First-principles data

compound; space group; method; result
HfSnSiGeO8; Cm; PBE; "mean separation ⟨d⟩ between germanium and its 6 closest neighbors 1.919 Å; mean separation ⟨d⟩ between silicon and its 6 closest neighbors 1.841 Å"
BiSbSeTe2; P2/m; r2SCAN; m_h* (harmonic average over directions) 0.131 m_0